Calculations on the (110) surface of Sc$_{2}$PtSn (No. 123) (t$_{film}$ = 9.3 Å) with PET-OMAD-S (machine-learned potential) yield a surface energy per unit area of 0.9 J m-2.